Calculated properties

GFN1-xTB (tight binding) predicts that Si2GeSn (P-4m2, no. 115) (-1% biaxial strain in the (110) plane) has a volume of 24.7 Å³/atom.